DFT results

At the HSE level, the (10$\bar{1}$0) facet of Al$_{5}$InSb$_{6}$ in P31m (6.5 Å film) shows an electron affinity of 4.37 eV.
At the r²SCAN level, the (10$\bar{1}$0) facet of wurtzite AlAs in P6$_{3}$mc (10.5 Å film) shows an ionization potential of 5.61 eV. In the lab, AlAs (F-43m) shows an ionisation energy of 6 eV.